{"formula": "ordered Mg0.4Zn0.6S", "sg": "#119", "case": "(100)-oriented surface, 5.8 Å thick", "xc": "DFT-LDA", "remark": "doubtful: it includes the strain energy of another functional's geometry", "surface energy [J/m²]": 0.80}
{"formula": "Pd2Pt7", "sg": "#162", "case": "(0001)-oriented surface, 13.5 Å thick", "xc": "r²SCAN", "surface energy [J/m²]": 1.59}
{"formula": "Sc2SiTe", "sg": "#166", "case": "(10-10)-oriented surface, 6.8 Å thick", "xc": "vdW-DF3-opt1", "remark": "doubtful: it includes the strain energy of another functional's geometry", "surface energy [J/m²]": 1.08}
{"formula": "In2NbTa2Se6", "sg": "#155", "case": "(10-11)-oriented surface, 10.1 Å thick", "xc": "r2SCAN-L", "remark": "doubtful: it includes the strain energy of another functional's geometry", "surface energy [J/m²]": 0.80}
{"formula": "MgHgTe2", "sg": "P3m1", "case": "(11-20) surface, 6.9 Å film", "xc": "TM", "surface energy [J/m²]": 0.27}
{"formula": "Zn2SrF6", "sg": "#162", "case": "(11-20)-oriented surface, 8.0 Å thick", "xc": "HSE", "surface energy [J/m²]": 0.52}
{"formula": "Ir3Ru", "sg": "#123", "case": "(110)-oriented surface, 7.6 Å thick", "xc": "r²SCAN", "surface energy [J/m²]": 3.26}
{"formula": "RuTaSi", "sg": "#62", "case": "(010)-oriented surface, 7.7 Å thick", "xc": "optB88-vdW", "remark": "doubtful: it includes the strain energy of another functional's geometry", "surface energy [J/m²]": 2.97}
{"formula": "SnBaF6", "sg": "#225", "case": "(001)-oriented surface, 13.6 Å thick", "xc": "PET-MAD-S 1.6 (machine-learned potential)", "surface energy [J/m²]": 0.26}
{"formula": "VP4", "sg": "#12", "case": "(001)-oriented surface, 19.5 Å thick", "xc": "MACE-MPA-0 (machine-learned potential)", "surface energy [J/m²]": 1.37}
{"formula": "HgCaBr2", "sg": "#166", "case": "(11-20)-oriented surface, 8.3 Å thick", "xc": "HISS", "remark": "doubtful: it includes the strain energy of another functional's geometry", "surface energy [J/m²]": 0.17}
{"formula": "Cd2ZnS2Te", "sg": "Cm", "case": "(010) surface, 4.1 Å film", "xc": "HSE", "surface energy [J/m²]": 0.23}